formula & system & method & remark & lower bound on log10(r$_{uptake}$ on Mo(110) / r$_{uptake}$ on SiOCH) at 150 °C & upper limit of log10(R_Mo(110)/R_SiOCH) for uptake at 150 °C \\
\hline
pristine Mo(110) against a methylated amorphous SiO$_2$ model of SiOCH bearing 2.8 Si-CH$_3$ and 1.4 OH groups per nm² & initial uptake of bis(ethylcyclopentadienyl)ruthenium after the inhibitor aniline (100 Pa; a layer with a one-molecule gap in each cell wherever it stays), precursor pressure of 10 Pa & transition-state theory on rev-vdW-DF2//r²SCAN+rVV10 (no better than guessing on published processes) & this method missed its lab check on sticking probabilities; first steps on ideal surfaces, not a film's selectivity; one patch of a glass that a learned potential made; the limits are for a further step that takes 1 s or no time; the slab may have a lower form; this approach missed its lab check on selectivity; uptake on SiOCH is rough & 19.1 & 22.0 \\